Simulation summary

* intermetallic Ta2WMn [Pmma], (100) facet, 8.9 Å thin film: PBEsol N(E) within ~0.2 eV of EF 0.852 states/eV per atom
* CaNbB4 [P6/mmm]: SOGGA N(E) within ~0.2 eV of EF 0.312 states/eV per atom
* intermetallic CrNi5 [P-62m], (10-10) facet, 11.0 Å thin film: PBEsol N(E) within ~0.2 eV of EF 1.514 states/eV per atom, spin polarization near the Fermi level 8.49 %, largest on-site spin moment 1.100 μB
* intermetallic Ca8PtIn2 [C2/m], (001) facet, 20.2 Å thin film: PBEsol N(E) within ~0.2 eV of EF 0.977 states/eV per atom
* intermetallic CaPd2Sn, (001)-oriented slab, about 11 Å thick, orientation given in the ordered crystal's axes, with magnesium in place of the outermost calcium: HSE12 N(E) within ~0.2 eV of EF 0.298 states/eV per atom
* intermetallic Y3ScAg2 [P4/mmm], (101) facet, 13.6 Å thin film: r²SCAN+D3(BJ)-ATM N(E) within ~0.2 eV of EF 1.037 states/eV per atom
* intermetallic HfZrMoZn [P4mm], (110) facet, 9.5 Å thin film: r²SCAN+SOC N(E) within ~0.2 eV of EF 0.974 states/eV per atom
* intermetallic Nb8In [I4/mmm]: PBEsol N(E) within ~0.2 eV of EF 1.030 states/eV per atom, GH 40.84 GPa, VRH Young's modulus 113.5 GPa, elastic stiffness constant C11 207.7 GPa, elastic stiffness constant C12 164.5 GPa, elastic stiffness constant C13 134.2 GPa
* intermetallic Nb5Mo [P4/mmm], (110) facet, 4.6 Å thin film: SOGGA (remark: doubtful) N(E) within ~0.2 eV of EF 1.241 states/eV per atom
* CHfN2Zr2 [I4/mmm], (110) facet, 4.6 Å thin film: r2SCAN N(E) within ~0.2 eV of EF 0.442 states/eV per atom
* dichromium boride, (010)-oriented slab, slab thickness of about 7 Å: MS0 N(E) within ~0.2 eV of EF 0.988 states/eV per atom
* intermetallic AgCu3 [Imma], (001) facet, 22.1 Å thin film: PBEsol (remark: doubtful) N(E) within ~0.2 eV of EF 0.268 states/eV per atom
* intermetallic Rh8Co [I4/mmm], (001) facet, 7.5 Å thin film: HISS (remark: not the ground state) N(E) within ~0.2 eV of EF 0.362 states/eV per atom, spin polarization near the Fermi level -26.58 %, largest on-site spin moment 2.539 μB
* intermetallic Ba2SrAu6 [P6/mmm]: r²SCAN+SOC N(E) within ~0.2 eV of EF 0.328 states/eV per atom
* intermetallic ZnSn4 [Ccce], (001) facet, 9.8 Å thin film: PBEsol (remark: doubtful) N(E) within ~0.2 eV of EF 0.333 states/eV per atom
* IrNi5Zn4 [P4/mmm], (110) surface, 3.7 Å film: PBEsol N(E) within ~0.2 eV of EF 0.964 states/eV per atom
* Ba2Cu3O5 (barium copper oxide) [Cmmm], (100) facet, 5.9 Å thin film: r2SCAN N(E) within ~0.2 eV of EF 0.263 states/eV per atom
* Ge2Te3 [R-3m], freestanding sheet, 1-layer: TM N(E) within ~0.2 eV of EF 0.586 states/eV per atom
* intermetallic SrLa2Cu6 [P6/mmm], (10-10) facet, 12.8 Å thin film: r²SCAN+SOC N(E) within ~0.2 eV of EF 0.728 states/eV per atom
* intermetallic LaRhGa [P4/nmm], (100) facet, 10.7 Å thin film: PBEsol N(E) within ~0.2 eV of EF 0.859 states/eV per atom
* intermetallic VSn [I4/mmm], (101) facet, 12.4 Å thin film: BEEF-vdW N(E) within ~0.2 eV of EF 0.817 states/eV per atom
* Hf4NbN4 (hafnium niobium nitride) [I4/m], (001) facet, 6.8 Å thin film: r²SCAN+rVV10 N(E) within ~0.2 eV of EF 0.427 states/eV per atom
* SrPdRuGe2 (strontium palladium ruthenium germanide) [I-4m2], (100) facet, 8.4 Å thin film: LDA (VWN) N(E) within ~0.2 eV of EF 0.461 states/eV per atom
* intermetallic TiPtAu [I4mm]: r2SCAN N(E) within ~0.2 eV of EF 0.431 states/eV per atom, average band velocity magnitude at EF 4.384 10⁵ m/s